DFT results

Cd2LaInSi (I4mm) | DFT (PBEsol) | atomic volume 23.0 Å3/atom
cubic LiVPtZn (F-43m) | DFT-LDA (remark: without LO-TO splitting) | highest phonon wavenumber at q = 0 (without LO–TO splitting) 442 cm-1
monoclinic Rh3Ni7 (C2/m), (100) plane strained biaxially by +2% | vdW-DF-cx | total magnetic moment per atom 0.64 Bohr magnetons per atom
triclinic C8H26Al2N4 (P-1), under 3 GPa pressure | rVV10 | electron band mass 1.26 mₑ